A 2D form of TiSnS2Se2 (space group No. 6) (1L nanosheet) was studied in r²SCAN+D3(BJ)-ATM, where its ΔH_f equals -0.85 eV per atom.